Computed values

Hg$_{2}$PbP$_{2}$ [P$\bar{4}$m2, #115], under an applied pressure of 3 GPa; PBE+D3(BJ); density of states within about 0.2 eV of the Fermi level: 0.455 states/eV per atom
purple plague (AuAl$_{2}$), uniaxial [001] strain of +1.5%, laterally clamped; EAM (force field); lowest optical phonon at the zone centre (negative if imaginary): 159.5 cm⁻¹
Cu$_{3}$HgC [Pm$\bar{3}$m, #221]; DFT (PBE); lattice constant a: 4.009 Å; density: 10.39 g/cm³; mean distance to the nearest neighbour: 2.170 Å; shortest distance from Cu to its first shell of neighbours: 2.004 Å; longest distance from Cu to its first shell of neighbours: 2.004 Å
PtNi$_{2}$ [P$\bar{3}$m1, #164]; DFT (PBE); net moment: 0.55 μB per atom